According to ωB97M-V//PBE0-D3(BJ), the gas-phase reaction Hf(OMe)4(NHMe2) → Hf(OMe)4 + HNMe2 (remark: not checked against measurements) has a Gibbs energy of reaction at 500 K and 1 bar of -4 kJ/mol and a Gibbs energy of reaction at 700 K and 1 bar of -36 kJ/mol. According to optB88-vdW//rev-vdW-DF2, Pt(PF3)3_ads on platinum (111) (remark: the same calculation in rev-vdW-DF2 missed its lab check; some starts fell apart, so it may be short-lived) has a formation energy (against Pt(s), HF(g), PH3(g) and H2(g)) of -7.83 eV. At the HSE06 (relaxed in HSE06) level, interstitial hydrogen in amorphous indium titanium oxide (In:Ti = 5:1) (mean over samples, E_F = E_c, versus ½H2) (remark: a learned potential made the glass; not checked against measurements; single trapped electrons weren't searched, and may be lower in hybrids) shows a formation energy at the most stable site (charge +1) of -1.09 eV and a formation energy at the most stable site (charge -1, counting only the hydride at -1) of 0.62 eV. According to r2SCAN ΔSCF, Ag_Ga in GaN (charge -2, atom: N with 3 Ga at 1.86 to 1.87 Å and 1 Ag at 2.26 Å, 2.3 Å from the defect) (remark: such values missed their lab check) has a core-level N 1s binding-energy shift (relative to the perfect crystal) of -1.74 eV, an initial-state part of the N 1s shift (relative to the perfect crystal) of -1.70 eV and a final-state (screening) part of the N 1s shift (relative to the perfect crystal) of -0.04 eV. According to RPBE on r2SCAN+rVV10 geometries, isolated Nb atom on a suspended pristine 1T-HfSe2 monolayer (remark: not checked against measurements; may not be converged) has a barrier to pass through the sheet from where it lands of 1.75 eV. According to r2SCAN+rVV10, the reaction Si-O + CH3OH → Si-OCH3 + H-O of one molecule with one Si-O bond in PSG with a 1:8 P:Si atomic ratio (modeled as Si32P4O74) (a single typical 1.62 Å bond between the attacked Si (bound to 4 O) and the leaving O (bound to 2 Si, bond angle 131°)) (remark: the glass is a bond-switching model) has a zero-point correction to the energy of the molecule beside the bond before it reacts (relative to the free gas and the empty glass) of 0.11 eV, a zero-point correction to the transition-state energy (relative to the free gas and the empty glass) of 0.01 eV and a zero-point correction to the reaction energy (from the free gas and the empty glass) of 0.10 eV. At the r2SCAN level, an In atom (neighbours O at 2.15, 2.18, 2.19 and 2.19 Å; H at 1.84 Å; nearest metal Zn at 2.86 Å; 1.84 Å from the defect) at an O vacancy holding one H (charge -1; as H on metal; the missing O was bonded to 4 In; nearest metals In at 1.7 Å, In at 2.4 Å, In at 2.4 Å, In at 2.8 Å and Zn at 3.4 Å) in amorphous oxide of In and Zn in the atomic ratio 5:1 (remark: not checked against measurements; a learned potential made the glass; metals trap two of the electrons, and in HSE06 such forms are almost never as stable as charge +1; without the cell's charged background, about 0.2 eV higher per unit of positive charge; with the core hole its sign may differ) shows an initial-state In 1s binding-energy shift (relative to its element's mean in the defect-free film) of 0.05 eV and an initial-state In 1s binding-energy shift (relative to the same atom without the defect) of 0.04 eV. According to r2SCAN, Si substituting for C close to the interface between SiO2 and 4H-SiC(11-20) (interface 1, 0.5 Å deep in SiC (4H polytype), site with Si coordination number 4) (remark: one site in one model; a metastable level in HSE06; includes a wider rearrangement of the stack; involves a charge that breaks a bond of the interface's own; the same calculation in HSE06 missed its lab check) has a transition level above valence band of 4H-SiC (+2/+1) of 0.18 eV, a transition level above valence band of 4H-SiC (+1/0) of 0.61 eV, a transition level above valence band of 4H-SiC (0/-1) of 2.38 eV and a transition level above valence band of 4H-SiC (-1/-2) of 2.48 eV. According to HSE06 (relaxed in HSE06), interstitial H in amorphous In-Ga-Zn oxide (In:Ga:Zn = 1:3:6) (154-atom sample no. 3, Fermi level at the conduction band minimum, against ½H2) (remark: a learned potential made the glass; not checked against measurements; includes a lasting rearrangement of the glass) has a formation energy at the most stable site (charge -1, as a hydroxyl beside two trapped electrons) of 0.42 eV. According to transition-state theory on rev-vdW-DF2//r2SCAN+rVV10, the reaction O-H* + O-GaEt2* → (O)2GaEt* + C2H6 (later ligand exchange; following O-H* + GaEt3 → O-GaEt2* + C2H6; the grafted Ga is bonded to one O and one OH of the surface) on hydroxylated bixbyite In2O3(111) with 3.4 bridging OH/nm² (periodic surface cell, 1.78 nm²) (remark: r2SCAN+rVV10 missed its lab check on barriers; a lower path may exist) has a log10 of the rate constant of crossing the barrier in s⁻¹ (100 °C) of -7.2, a log10 of the rate constant of crossing the barrier in s⁻¹ (200 °C) of -2.8, a log10 of the rate constant of crossing the barrier in s⁻¹ (300 °C) of 0.1 and a log10 of the rate constant of crossing the barrier in s⁻¹ (400 °C) of 2.1. According to HSE06 on r2SCAN geometries, a Ga atom (bonded to 4 O; 3.75 Å from the defect) at an O vacancy (charge 0; the missing O was bonded to 3 Ga; nearest metals Ga at 1.5 Å, Ga at 1.6 Å, Ga at 2.1 Å, Ga at 3.3 Å and Ga at 3.4 Å) in amorphous oxide of In and Ga in the atomic ratio 1:5 (remark: such values missed their lab check; a learned potential made the glass; the sign means little, as η is near 1) has a quadrupole coupling C_Q of ⁷¹Ga of -24.6 MHz. At the rev-vdW-DF2 level, CHCHCH on the θ-CuAl2(101) surface terminated by Al and Cu (remark: the surface itself rearranges) shows a shortest bond from adsorbate C to surface Al of 2.00 Å, a shortest bond from adsorbate C to surface Cu of 2.11 Å, a C-H bond length within the adsorbate of 1.10 Å and a longest C-C bond length within the adsorbate of 1.43 Å. According to r2SCAN, an unsupported 1.49-nm-thick nanosheet with (11-20) faces, made of IrAl3 in P63/mmc, No. 194 (at 300 K, for charge transport in the [0001] direction in a slab of 7 atomic planes) (remark: not checked against measurements) has a ballistic conductance per width (Fermi level shifted by -0.2 eV) of 4.13 G₀/nm, a ballistic conductance per width (Fermi level shifted by -0.1 eV) of 4.11 G₀/nm, a ballistic conductance per width (Fermi level shifted by +0.1 eV) of 3.98 G₀/nm and a ballistic conductance per width (Fermi level shifted by +0.2 eV) of 3.74 G₀/nm. At the LAK on r2SCAN geometries level, an O atom (bonded to 4 In at 2.12 to 2.38 Å) in amorphous oxide of In and Ga in the atomic ratio 3:1 (quenched sample no. 8, free of defects) (remark: such values missed their lab check; a learned potential made the glass) shows a quadrupole coupling C_Q of ¹⁷O of -2.60 MHz. According to HSE06 on r2SCAN geometries, an H atom (of a hydroxyl; nearest O at 1.021 and 1.56 Å; its O has Ga at 1.95 Å (which has 4 O), Zn at 2.05 Å (4 O), Zn at 2.11 Å (4 O)) at an O vacancy holding two H (charge +2; as one H on metal and a hydroxyl; the missing O was bonded to 2 In and 2 Zn; nearest metals In at 2.1 Å, In at 2.1 Å, Zn at 2.2 Å, Zn at 2.5 Å and Ga at 3.4 Å) in amorphous InGaZnO4 (cooled at 3 K/ps) (remark: such values missed their lab check, which had only other elements; a learned potential made the glass) has a quadrupole coupling C_Q of ²H of 0.147 MHz and a field-gradient asymmetry η of 0.06. At the HSE06 on r2SCAN geometries level, an O atom (neighbours Ga at 1.84 Å (which has 4 O), Ga at 1.85 Å (4 O), Ga at 1.92 Å (5 O); 2.44 Å from the defect) at interstitial H (charge 0; as unbonded H; nearest metals Zn at 2.4 Å, Ga at 2.6 Å, Ga at 2.7 Å, Ga at 2.7 Å and Ga at 2.8 Å) in amorphous Ga-Zn oxide (Ga:Zn = 5:1) (remark: a learned potential made the glass; this form is never the stable one in HSE06) shows a net s spin on the atom (in its PAW sphere) of 0.003 electrons and a net p spin on the atom (in its PAW sphere) of 0.026 electrons. According to RPBE on rescaled r2SCAN geometries, an additional C atom in a-Ta4N (in one cell, at the highest saddle of the easiest endless path, with nearby atoms Ta 2.03, Ta 2.04, Ta 2.25, Ta 2.26, Ta 2.28 Å away, without zero-point energy) (remark: not checked against measurements; the glass itself settled at a site, which makes this unsure; for H in metallic glasses such barriers are mostly above the measured ones; a learned potential made the glass) has an activation energy of diffusion of 2.21 eV. According to HISS, Ta_Ga in CuAu-type In0.5Ga0.5As (total magnetization (μB): 0 for q = +2, 1 for q = +1) (remark: such barriers missed their lab check, and real ones can be far lower) has a classical capture barrier from the configuration-coordinate curves (electron capture at charge +2) of 0.81 eV, a Marcus capture barrier (electron capture at charge +2) of 0.76 eV, a classical capture barrier from the configuration-coordinate curves (hole capture at charge +1) of 0.00 eV and a Marcus capture barrier (hole capture at charge +1) of 0.00 eV. According to ωB97M-V//ωB97X-D3(BJ), the gas-phase dissociative ionization e⁻ + Mo(NMe2) → Mo + NMe2⁺ (rearranged) + 2 e⁻ (remark: not checked against measurements) has a thermochemical threshold energy at 0 K of 7.94 eV. According to DD-PBE0 on HSE06 geometries, S_O–C_O in monoclinic HfO2 (charge +1, spin 1/2, on the O site with 3 Hf at a mean 2.08 Å and the O site with 3 Hf at a mean 2.08 Å, about C1 symmetry, nucleus: S with 1 C at 1.72 Å and 4 Hf at 2.42 to 3.06 Å, part of the defect, 1.72 Å from the atom with the most spin) has a quadrupole coupling eQVzz/h of ³³S of -22.4 MHz and a net spin on the atom (in its Voronoi cell) of 0.112 electrons. At the r2SCAN level, an H atom (neighbours Ga at 1.59 Å (which has 4 O); nearest O at 2.40 and 2.53 Å) at interstitial H (charge -1; as H on metal; nearest metals Ga at 1.6 Å, Ga at 2.5 Å, Zn at 2.6 Å, Ga at 2.9 Å and Ga at 3.1 Å) in amorphous oxide of Ga and Zn in the atomic ratio 2:1 (remark: such values missed their lab check, which had only other elements; a learned potential made the glass; usually not the lowest form at this charge) shows a quadrupole coupling C_Q of ²H of 0.064 MHz and a field-gradient asymmetry η of 0.08. At the DD-r2SCAN level, vanadium substituting for tin in tetragonal rutile SnO2 (total magnetization (μB): 1 for q = 0, 2 for q = -1) (remark: such values missed their lab check) shows an emission width at 0 K (hole capture at charge -1) of 0.60 eV. At the ωB97M-V/C-PCM//B3LYP-D4 level, the aqueous cleavage of the Si-O bond of the silicon oxynitride cluster model Si(NH2)(OH)2-OSiH3 by OH⁻ with N(CH3)4⁺ (explicit solvation by 3 extra waters, 1 molar etchant in preassociated form, associative channel, distinct from the lowest channel identified) (remark: this method missed its lab check) shows a Gibbs energy barrier at 25 °C (largest rise from the reactants or any minimum reached first) of 71.5 kJ/mol. At the harmonic transition-state theory on optB88-vdW//rev-vdW-DF2 level, SiH3Cl(ads) → SiH3(ads) + Cl(ads) on NbSi2(10-12) (Si termination, F precoverage 16.3 nm⁻²) (cell cross-section 1.53 nm^2) (remark: the same calculation in rev-vdW-DF2 missed its lab check on clean surfaces' barriers; the layer has a lower arrangement that the search missed; the barrier may be too high, as the path starts above the reactants' lowest state; the saddle has no imaginary mode on a rigid slab; the surface itself rearranges; the layer rearranges into a higher form than its reference, and a lower one may exist; may include a further rebuilding of the surface) shows a log10 of the reaction probability per collision from the gas (300 °C, if the layer doesn't block it) of -33.2.